We ran r2SCAN+rVV10 on Br6Rb2Th (P21/c, No. 14) and found that its formation energy is -2.0 eV per atom.

We ran r2SCAN meta-GGA on Cl6Cs2InK (C2/m, No. 12) and found that its highest vibration at Γ, without the longitudinal shift is 287 cm⁻¹, its strongest Raman line between 120 and 400 cm⁻¹ is 287 cm⁻¹, its scattering efficiency of the strongest Raman line between 120 and 400 cm⁻¹ is 80.7 10⁻⁹ per cm and steradian, its scattering efficiency of all the Raman lines between 120 and 400 cm⁻¹, longitudinal ones aside is 149.3 10⁻⁹ per cm and steradian and its share of the strongest Raman line between 120 and 400 cm⁻¹ in the spectrum's area is 54 %.